Calculated properties

| compound | system | theory | remark | average bond distance of Zr to its bonded neighbors [Å] | average bond distance of O to its bonded neighbors [Å] |
|---|---|---|---|---|---|
| P42/nmc tetragonal modification of Hf0.5Zr0.5O2 | clamped to the polar phase's (101) plane at +3% biaxial strain, in its own lowest orientation, one quasi-random Hf16Zr16O64 cell | r2SCAN+rVV10 | the tetragonal cell is distorted, and is tetragonal only on average | 2.146 | 2.139 |